Simulation summary

BLYP gives Hf<sub>4</sub>IrAu (space group No. 123) a density of states within about 0.4 eV of the Fermi energy of 0.591 states/eV per atom.
DFT-LDA predicts that Ti<sub>2</sub>RhPt (space group No. 123) has a density of states within about 0.4 eV of the Fermi energy of 1.104 states/eV per atom.
HSE06 hybrid DFT predicts that TaW<sub>2</sub>Mo (space group No. 71) has a density of states within about 0.4 eV of the Fermi energy of 0.344 states/eV per atom.
rMS-RPBEl gives Y<sub>3</sub>GaSe<sub>2</sub> (space group No. 12) a density of states within about 0.4 eV of the Fermi energy of 0.258 states/eV per atom.
HSE06 hybrid DFT gives Ba<sub>2</sub>AuCuAs<sub>2</sub> (space group No. 38) a density of states within about 0.4 eV of the Fermi energy of 0.053 states/eV per atom.
r2SCAN meta-GGA gives BaSrPt<sub>2</sub>Ga<sub>2</sub>Sn<sub>4</sub> (space group No. 38) a density of states within about 0.4 eV of the Fermi energy of 0.336 states/eV per atom, a maximum zone-centre vibrational frequency of the computational cell of 203.2 cm^-1 and a ΔH<sub>mix</sub> relative to BaPtGaSn<sub>2</sub> (I4mm) and SrPtGaSn<sub>2</sub> (I4mm) of 1.506 meV atom⁻¹.
HSE06+D3(BJ) gives Tl2O2FI (space group Pmm2) a density of states within about 0.4 eV of the Fermi energy of 0.078 states/eV per atom.
DFT-LDA predicts that HfMo4Se9Te (space group P3m1) has a density of states within about 0.4 eV of the Fermi energy of 0.527 states/eV per atom.
GAM predicts that ZrTi<sub>2</sub>N<sub>3</sub> (space group No. 187) has a density of states within about 0.4 eV of the Fermi energy of 0.369 states/eV per atom.
SG4 gives ZrSc<sub>5</sub>Ru<sub>2</sub>Pt<sub>4</sub> (space group No. 139) a density of states within about 0.4 eV of the Fermi energy of 0.558 states/eV per atom and a ΔH<sub>mix</sub> relative to Sc<sub>3</sub>RuPt<sub>2</sub> (P4/mmm) and Zr<sub>3</sub>RuPt<sub>2</sub> (P4/mmm) of 19.72 meV atom⁻¹.
DFT-LDA gives TaNbPt<sub>2</sub>S<sub>6</sub>Se<sub>2</sub> (space group No. 8) (biaxial ε<sub>∥</sub> = -1.5%, (001) plane) a density of states within about 0.4 eV of the Fermi energy of 0.409 states/eV per atom.
BLYP gives ZrMo<sub>2</sub>N<sub>3</sub> (space group No. 187) a density of states within about 0.4 eV of the Fermi energy of 0.574 states/eV per atom.